DFT results

At the PBEsol level, RhSm2Ca5(201) (C2/m) shows a work function of 2.77 eV. At the r²SCAN+rVV10 level, the (0001) surface of Bi2SbTe4 (R-3m) shows a work function of 4.46 eV. At the r2SCAN level, Be2NiCo(110) (Pmc21) shows a work function of 4.34 eV. At the r2SCAN level, the (0001) surface of Co2AlGe2 (P-3m1) (no spin) shows a work function of 4.89 eV. At the r2SCAN level, Ti4Sc9N14(03-1) (P-1) shows a work function of 2.90 eV. According to r2SCAN, the (111) surface of Cr2C (Pbcn) has a work function of 3.76 eV. According to r2SCAN, CdCu2SiO4(001) (I-42m) has a work function of 4.38 eV. According to r²SCAN+D4, alpha-Zr(11-22) has a work function of 3.54 eV. Experimentally, Zr (P63/mmc) has a work function of 4.1 eV (thermionic emission). According to r2SCAN, SnIn2Cd(221) (P4/mmm) has a work function of 3.94 eV. At the r2SCAN level, Cu2SCl(010) (Pmn21) shows a work function of 5.85 eV. According to r2SCAN, Mo2W6V3(311) (C2/m) has a work function of 4.78 eV. According to PBEsol, Al3Mg(10-17) (R-3m) has a work function of 3.88 eV. At the r2SCAN level, the (110) surface of NaTa3N5 (Cmcm) shows a work function of 2.13 eV. At the PBEsol level, AgMg3(221) (Pm-3m) shows a work function of 3.69 eV. At the PBEsol level, Ti4ON4(310) (I4/m) shows a work function of 3.44 eV. According to r2SCAN, the (213) surface of V2Mo (I4/mmm) has a work function of 3.99 eV. At the r2SCAN level, Be2Ni3Si(10-11) (P-3m1) (no spin) shows a work function of 4.65 eV. At the PBEsol level, TaTiO4(100) (I-4m2) shows a work function of 3.20 eV. At the r2SCAN level, beta′-Mg9Si5(11-20) shows a work function of 2.71 eV. According to PBEsol, Ga3Rh2Li(0001) (P-3m1) has a work function of 3.48 eV. At the PBEsol level, the (310) surface of Mg3GaO (Pm-3m) shows a work function of 3.43 eV. At the r²SCAN+rVV10 level, Zr3ScTe4(10-11) (P-3m1) shows a work function of 3.68 eV. According to r2SCAN, Nb3ThO6(11-22) (P6322) has a work function of 3.25 eV. According to r2SCAN, the (211) surface of ErHf3Ru4 (Im-3m) has a work function of 3.79 eV.